DFT results

| crystal | symmetry | case | theory | γ_surf [J m⁻²] |
|---|---|---|---|---|
| tantalum molybdenum boride TaMoB | Cmcm | (1 5 1) surface plane | r2SCAN | 3.40 |